We ran DFT (PBEsol) on the (11-20) face of hexagonal MnMoP2 [P6_3/mmc, #194] (film 6.4 angstroms in thickness) and found that its calculated energy gap is 0.00 eV.
We ran DFT (PBEsol) on Sn substituting for In in BaCa2Mg2In2 [R-3m] (1 in 8) and found that its DOS near EF (about ±0.4 eV) is 0.587 states/eV per atom.